At the DFT-LDA level, the (010) surface of CoCuSi2 [#31] (10.4 Å thick film) shows a density of states within about 0.2 eV of the Fermi energy of 0.429 states/eV per atom. According to PET-OMat-S (machine-learned potential), neutral Li at an interstitial site in Zn2GeO4 [#122] (28-atom supercell, elemental reference states) has a ΔE_f of 0.02 eV.